Simulation summary

We ran PBEsol on Ga₂B₂P₃Sb in R3m (remark: without LO-TO splitting) and found that its highest-frequency Γ mode without LO–TO splitting is 746 1/cm.
We ran PBEsol on BiLuO₄ in C2/c (remark: without LO-TO splitting) and found that its highest-frequency Γ mode without LO–TO splitting is 619 1/cm.
We ran PBEsol on CoSb2-type iridium dinitride (+1.5% uniaxial strain along [100]) (remark: without LO-TO splitting) and found that its highest-frequency Γ mode without LO–TO splitting is 862 1/cm.
When CdHgSTe in Pmm2 (-0.8% biaxial strain in the (001) plane) is calculated with Stillinger-Weber (force field) (remark: without LO-TO splitting), the highest-frequency Γ mode without LO–TO splitting is 368 1/cm.
We ran HISS on ZnGa2SiAs4 in I-42m (-1% biaxial strain in the (100) plane) (remark: without LO-TO splitting) and found that its highest-frequency Γ mode without LO–TO splitting is 416 1/cm.
We ran PBEsol on Hf2ZrTiO8 in Cmm2 (+1.2% biaxial strain in the (001) plane) (remark: without LO-TO splitting) and found that its highest-frequency Γ mode without LO–TO splitting is 765 1/cm.
When SiCl₃ in R-3 is calculated with LDA (remark: without LO-TO splitting), the highest-frequency Γ mode without LO–TO splitting is 626 1/cm.
We ran r2SCAN on Rb₃KH₄Po₄ in Imm2 (remark: without LO-TO splitting) and found that its highest-frequency Γ mode without LO–TO splitting is 4248 1/cm.
We ran PET-OMAD-S (machine-learned potential) on Al₃IrRh₂ in P4/mmm (remark: without LO-TO splitting) and found that its highest-frequency Γ mode without LO–TO splitting is 391 1/cm.
When PbInI₂Br in Cm (on the lattice of InSnI2Br) is calculated with r2SCAN (remark: without LO-TO splitting), the highest-frequency Γ mode without LO–TO splitting is 133 1/cm.
We ran PBEsol on Hf2SnC MAX phase in P63/mmc (remark: without LO-TO splitting) and found that its highest-frequency Γ mode without LO–TO splitting is 598 1/cm.
When Zn₄S₃Te in R3m is calculated with PBEsol (remark: without LO-TO splitting), the highest-frequency Γ mode without LO–TO splitting is 333 1/cm.
When Cu₄Zn₅ in I4/mmm (at 16 GPa) is calculated with SevenNet-l3i5 (machine-learned potential) (remark: without LO-TO splitting), the highest-frequency Γ mode without LO–TO splitting is 240 1/cm.
When AlMg₂NO₂ in Cmc2₁ is calculated with r2SCAN (remark: without LO-TO splitting), the highest-frequency Γ mode without LO–TO splitting is 785 1/cm.
When BeCd3S2Se2 in R3m (+1% biaxial strain in the (10-10) plane) is calculated with PBEsol (remark: without LO-TO splitting), the highest-frequency Γ mode without LO–TO splitting is 579 1/cm.
We ran PBEsol on Al₃As₂Sb in P3m1 (+1% biaxial strain in the (0001) plane) (remark: without LO-TO splitting) and found that its highest-frequency Γ mode without LO–TO splitting is 363 1/cm.
When AlGeTe3 in P-31m is calculated with r2SCAN+rVV10 (remark: without LO-TO splitting), the highest-frequency Γ mode without LO–TO splitting is 293 1/cm.
When MgWS4 in P2/c (-1.5% biaxial strain in the (100) plane) is calculated with PBEsol (remark: without LO-TO splitting), the highest-frequency Γ mode without LO–TO splitting is 451 1/cm.
When Al₁₀NbW in P312 is calculated with PBEsol (remark: without LO-TO splitting), the highest-frequency Γ mode without LO–TO splitting is 394 1/cm.
When ZrTiSnS6 in Cm is calculated with MACE-MPA-0+D3(BJ) (machine-learned potential) (remark: without LO-TO splitting), the highest-frequency Γ mode without LO–TO splitting is 337 1/cm.
We ran PBEsol on TaRhNi4 in F-43m (+1.5% biaxial strain in the (001) plane, other dimensions held) (remark: without LO-TO splitting) and found that its highest-frequency Γ mode without LO–TO splitting is 417 1/cm.
We ran EAM (force field) on ZrTiPd in P4/nmm (+1.6% biaxial strain in the (001) plane) (remark: doubtful: it relaxed to a cell whose proportions differ from the given one's by over 8%; without LO-TO splitting) and found that its highest-frequency Γ mode without LO–TO splitting is 234 1/cm.
When C₃H₁₂GaN in R3m is calculated with r2SCAN+D3(BJ) (remark: without LO-TO splitting), the highest-frequency Γ mode without LO–TO splitting is 3136 1/cm.
We ran LDA on omega-phase titanium (+2.4% uniaxial strain along [1-100]) (remark: without LO-TO splitting) and found that its highest-frequency Γ mode without LO–TO splitting is 223 1/cm.